Calculated properties

Compound, Symmetry, System, Method, Result
BiCs₂S₄Sb, R3m, "m/n superlattice, m = 1, n = 1", HSE06, directionally averaged hole effective mass (harmonic mean) 1.705 m₀
PbPt₆Sn, R3̄m, "m/n superlattice, m = 2, n = 2", r²SCAN, mass density 18.50 g cm⁻³; mean nearest-neighbour distance 2.831 Å; a-axis length 5.751 Å; c-axis lattice parameter 28.14 Å; Sn–neighbour distance averaged over the 12 closest atoms 2.852 Å; Pb–neighbour distance averaged over the 12 closest atoms 2.897 Å
Si₄TaV, P4/nmm, "m/n superlattice, m = 2, n = 2", BLYP, calculated VBM–CBM gap 0.00 eV
AlPSbTl, Pmm2, -, r²SCAN, mass density 5.625 g cm⁻³; mean nearest-neighbour distance 2.592 Å; a-axis length 4.281 Å; lattice parameter b 4.338 Å; c-axis lattice parameter 12.21 Å; Sb–neighbour distance averaged over the 4 closest atoms 2.701 Å